Simulation summary

r²SCAN+rVV10 predicts that a free-standing ZrO2 slab (parent phase: polar orthorhombic Pca21, orientation: (100), cation layers: 6) (polar axis along c, 3 H2O adsorbed on each surface per 26 Å² cell) (remark: not checked against measurements; some molecules are loosely bound and turn easily; sensitive to the arrangement of H) has a mean Bader charge of H2O bound to no cations (at the face with the higher vacuum level) of -0.02 e. r²SCAN+rVV10 predicts that a freestanding Hf0.5Zr0.5O2 membrane with (001) faces and 6 cation layers, derived from the monoclinic P21/c polymorph (layered Hf/Zr ordering, 3 adsorbed H2O per face, 27 Å² surface cell) (remark: not checked against measurements; some molecules are loosely bound and turn easily; sensitive to the arrangement of H) has a mean Bader charge of H2O bound to no cations (at the face with the lower vacuum level) of -0.01 e, a mean bond length of H2O bound to 1 cation (at the face with the lower vacuum level) of 2.36 Å and a mean Bader charge of H2O bound to 1 cation (at the face with the lower vacuum level) of 0.02 e. r²SCAN+rVV10 predicts that a free-standing (-101) film of 8 cation layers cut from monoclinic (P21/c) HfO2 (with 5 H2O taken up on each face per 35 Å² cell) (remark: not checked against measurements; some molecules are loosely bound and turn easily; sensitive to the arrangement of H) has a mean Bader charge of H2O bound to no cations (at the face with the lower vacuum level) of 0.00 e, a mean bond length of H2O bound to 1 cation (at the face with the lower vacuum level) of 2.26 Å and a mean Bader charge of H2O bound to 1 cation (at the face with the lower vacuum level) of 0.00 e.